First-principles data

| formula | symmetry | system | method | result |
|---|---|---|---|---|
| Ca2AuCu3Ge4 | P-4m2 | neutral Ca vacancy, 30-atom cell | DFT-PBEsol | density of states within about 0.4 eV of the Fermi energy 0.421 states/eV per atom |
| YPd₅Si (yttrium palladium silicide) | P4/mmm, tetragonal | Cu_Pd defect (12-fold site), on 1 of 20 sublattice sites | r²SCAN+rVV10 | density of states within about 0.4 eV of the Fermi energy 0.178 states/eV per atom |
| Ru-Ga-Al compound RuGa₂Al₆ | P31m, trigonal | - | DFT-r2SCAN | density of states within about 0.4 eV of the Fermi energy 0.258 states/eV per atom |
| TaWMo₂N₄ (tantalum tungsten molybdenum nitride) | P3̄m1, trigonal | Mn_Mo defect, on 1 of 8 sublattice sites | DFT-PBEsol | density of states within about 0.4 eV of the Fermi energy 0.382 states/eV per atom; spin polarization ratio near the Fermi energy 10.19 %; total magnetic moment per cell 2.805 μ_B; maximum site-projected spin moment 2.687 μ_B |